Simulation summary

Compound	Space group	System	Theory	Remark	Equilibrium activation energy for diffusion by the Nb vacancy mechanism, relative to its most stable site (Nb-rich limit) [eV]	Equilibrium activation energy for diffusion by the Nb vacancy mechanism, relative to its most stable site (N-rich limit) [eV]
Nb2N	P-31m	dissolved Cd, rich limits set by the pure elements or spontaneous vacancies, ignoring other compounds	PBEsol on r²SCAN geometries	the same calculation in r2SCAN missed its lab check	6.26	4.65